With ωB97M-V/C-PCM//B3LYP-D4, we obtain for the aqueous cleavage of the Si-Si bond of Si(NH2)3-SiH3 (a cluster model of silicon-rich nitride) by HF (3 further explicit waters, etchant at 1 mol/L, associative path) (remark: this method missed its lab check; the change with temperature is unreliable; probably overstates the barrier, as another protonated group would leave first) a log10 of the Eyring rate constant per bond (s⁻¹) at 80 °C and 1 M etchant of 3.1.

With r²SCAN, we obtain for the Σ29 (730)[001] symmetric tilt grain boundary in bcc Ta (remark: not checked against measurements) a work of separation into two free surfaces of 3.83 J/m².

Calculations on a freestanding anatase (I41/amd) TiO2 (001) slab with 6 cation layers (2×2 cell, with 6 H2O taken up on each face per 57 Å² cell) with one-shot HSE06 on r2SCAN+rVV10 orbitals and geometries (remark: not checked against measurements; these methods wrongly put other TiO2 phases below rutile) yield an energy relative to bulk rutile (P42/mnm) and isolated H2O at 0 K of -171.1 meV per cation and a bulk transformation energy from rutile (P42/mnm) to the polymorph from which the slab was cut of -90.5 meV per cation.

Calculations on the fifth intermediate in the aqueous cleavage of the Ta-O bond of TaO(OH)2-OTaO(OH)2 (a cluster model of Ta2O5) by two HF (3 further explicit waters, etchant at 1 mol/L, its parts already together, a path on which the metal first binds the new group; at this point: with the bond whole and a new group other than water on the metal) with B3LYP-D4/C-PCM yield an internuclear distance of the scissile Ta–O bond to the leaving group of 2.643 Å.

With r2SCAN-D4//ωB97X-D3(BJ), we obtain for the reaction GaF2(NH2)(g) → GaF2(g) + NH2(g) (remark: not checked against measurements) a bond cleavage energy at 0 K of 3.48 eV.

Calculations on I⁻ production by DEA to gas-phase SnClI2 with SnClI as the neutral fragment with B2GP-PLYP-D3(BJ)//ωB97X-D3(BJ) (remark: not checked against measurements) yield a thermochemical reaction threshold ΔE(0 K) of -2.00 eV.

With HSE, we obtain for an O vacancy with added 2 H near the interface of amorphous Al2O3 on amorphous InGaZn4O7 (1.0 Å into the amorphous InGaZn4O7 from interface 1) (remark: one site in one model; one charge is only metastable; this method missed its lab check) an E(+2/+1) − E_V, with E_V of amorphous InGaZn4O7 of 5.05 eV.

Calculations on a F_{O} center in argutite (GeO2) (charge +1, no free-carrier scattering, 1e20 defects/cm³) with HSE06 (partly with r2SCAN force constants) + T-matrix and Boltzmann transport (remark: the same calculation in r2SCAN missed its lab check on dopants that give free carriers; the defect's scattering is probably a little low) yield a lattice thermal conductivity perpendicular to the c axis at room temperature of 39.9 W m⁻¹ K⁻¹ and a phonon thermal conductivity parallel to the c-axis at room temperature of 64.2 W m⁻¹ K⁻¹.

Calculations on the reaction CHCHC* → C2H2* + C* on Mo/N-terminated β-Mo2N(001) with rev-vdW-DF2 (remark: this method missed its lab check; the surface itself rearranges) yield an activation barrier relative to the adsorbed reactant of 0.61 eV.

With ωB97M(2) with measured sublimation enthalpies and rev-vdW-DF2's formation energy of the solid, we obtain for the net deposition reaction Mo(PF3)6 (g) + 2 SiH4 (g) -> MoSi2 (s) + 6 PF3 (g) + 4 H2 (g) (remark: the same calculation in ωB97M-V missed its lab check) an enthalpy of reaction at 298 K of 1.22 eV.

With HSE, we obtain for interstitial B in rutile MgF2 (P42/mnm) (remark: a lower state may be missing; the host's gap may be too narrow; this method missed its lab check) a transition level ε(+3/+1) measured from the VBM of 5.66 eV, a transition level ε(+3/+1) measured down from the CBM of 3.80 eV, a transition level ε(+1/0) measured from the VBM of 7.52 eV, a donor ionization energy (+1/0) of 1.95 eV, an acceptor ionization energy (0/−1) of 7.84 eV and a transition level ε(0/−1) measured down from the CBM of 1.63 eV.

Calculations on O⁻ production by DEA to gas-phase OsOCl2 with OsCl2 as the neutral fragment with PBE0-D3(BJ)//ωB97X-D3(BJ) (remark: not checked against measurements) yield a thermochemical reaction threshold ΔE(0 K) of 4.25 eV.

With optB88-vdW//rev-vdW-DF2, we obtain for CCC adsorbed on Si-terminated TiSi(210) (axes b < c < a) (remark: the same calculation in rev-vdW-DF2 missed its lab check) a formation energy w.r.t. CH4(g) + H2(g) of 4.84 eV.

With rev-vdW-DF2//r2SCAN+rVV10, we obtain for the reaction P (adatom) + Si (top layer) → P (top layer) + Si (adatom) (an adatom's exchange into the top layer) on clean strained-Si (001) surface (2×1, −1.5% in-plane strain) (2.29 nm² cell) (remark: not checked against measurements) a reaction energy ΔE of -0.08 eV.

With LAK + Boltzmann transport with a constant mean free path, we obtain for Lu3Cu4Ge4 (Immm) (r2SCAN structure, axes a < b < c) (remark: the same calculation in r2SCAN missed its lab check; so anisotropic that a polycrystal's value can lie far from the mean) an apparent carrier conc. n_Hall at 295 K (from magnitude of avg. R_H) of 0.936 ×10²² cm⁻³ and a Hall mobility at 295 K normalized to a 1 nm mean free path of 2.24 cm2/V·s.

Calculations on substitutional F on the O site in amorphous In-Zn-O (In:Zn = 1:5) (at an O site originally bonded to Zn at 1.94 Å, Zn at 1.94 Å, Zn at 2.03 Å, Zn at 2.14 Å) with HISS (remark: a learned potential made the glass; not checked against measurements; one site in one model) yield a transition level ε(+1/−1) measured down from the CBM of -0.44 eV.

With optB88-vdW//rev-vdW-DF2, we obtain for Si2H6(ads) → SiH3SiH2(ads) + H(ads) on Ru(0001) at an O precoverage of 11.8 nm⁻² (1.02 nm² cell) (remark: the same calculation in rev-vdW-DF2 missed its lab check on clean surfaces' barriers) a reverse activation barrier from the separately adsorbed products of 0.61 eV.

Calculations on crystalline silicon (Fd-3m) doped to 1.5×10²¹ cm⁻³ with substitutional thallium (3.12 atomic percent) (periodically repeated neutral dopants, lattice constants fixed at the undoped r2SCAN values, no SOC) with r²SCAN (remark: not checked against measurements) yield a ratio of free-hole concentration to dopant concentration of 1.

With HSE06-D3(BJ)//r2SCAN+rVV10, we obtain for the reaction Al* + SiF4(g) → [1 Si in Al's place, with 1 F adsorbed]* + AlF3(g) at a top Al atom (originally bonded to 3 O) on bare α-Al2O3(0001) (1.37 nm² cell) (remark: not checked against measurements) an energy change of the conversion reaction of -0.77 eV.

Calculations on a surface In atom (bonded to 5 O; 0.9 Å below the surface's top heavy atom; one of 12 alike) of uncovered (111) face of In2O3 in its bixbyite form with r2SCAN on r2SCAN+rVV10 geometries yield a Bader atomic charge q(In) in the electronic ground state of 1.88 e, an atoms-in-molecules (AIM) charge on In with the core vacancy present and its charge counted of 2.29 e and a range of initial-state In 3d5/2 core-level shifts among like atoms (max − min) of 0.47 eV.

With RPBE//rev-vdW-DF2, we obtain for the reaction 50/3 CuAl2(s) + [Cu(Me-amd)]2(g) → 8/3 Al4C3(s) + 56/3 CuAl(s) + 4 AlN(s) + 9 H2(g) (Me-amd: N,N'-dimethylacetamidinate) (remark: this method missed its lab check, putting depositions too far uphill) an E_elec(products) − E_elec(reactants) of -9.84 eV, a ΔG_rxn (200 °C, each gas at 1 bar) of -14.90 eV, a ΔG_rxn (300 °C, each gas at 1 bar) of -15.51 eV and a ΔG_rxn (400 °C, each gas at 1 bar) of -16.13 eV.

Calculations on an O atom (neighbours In at 2.07 Å (which has 5 O), In at 2.11 Å (5 O), In at 2.12 Å (5 O)) in a-In–Ga–Zn–O with cation ratio In:Ga:Zn = 3:1:1 (defect-free, quenched sample 2, 1 eV broadening, energy scale calibrated to ZnO's measured peak) with LAK with a full core hole on r2SCAN geometries (remark: not checked against measurements; a learned potential made the glass) yield a maximum cross-section σ_max of the 1st of 3 O K-edge absorption peaks of 1.02 Mb, a σ_peak (O K-edge, 2nd of 3 peaks) of 0.51 Mb and a maximum cross-section of the 3rd of 3 peaks in the O K-edge absorption spectrum of 0.78 Mb.

With HSE, we obtain for a regular Si-N bond near the interface of Si3N4 on Si(001) (0.5 Å into the Si from interface 1, total charge 0, reaction: Si-N + H2 → Si-H + H-N) (remark: one path at one site in one model; not checked against measurements) a barrier for the forward reaction of 1.45 eV, an E_a,rev of 1.62 eV and an energy of reaction (final minus initial state) of -0.17 eV.

With RPBE + defect scattering theory, we obtain for a Si_{Pd} center in Pd2Si (P-62m) (the 3f Pd site) (remark: not checked against measurements; the crystal distorts easily, so it may depend on the cell; may depend on the cell's size; may not be converged with the cell's size) a Δρ_0,avg/c in the dilute limit of 25.2 μΩ cm per at.%.